DFT results

r²SCAN predicts that In7La24BO48(111) surface (Cm, monoclinic) (remark: may be polar) has a surface energy of 1.0 J m⁻².

r²SCAN+rVV10 gives Sc3CO2 (Immm, orthorhombic) a total magnetic moment per atom of 0.0 μB/atom.

HSE06 gives CaPb3Te4 (R-3m) a calculated band-gap energy of 1.5 eV.

r²SCAN gives Sc5VRu6 (Cmmm) a total magnetic moment per atom of 0.0 μB/atom.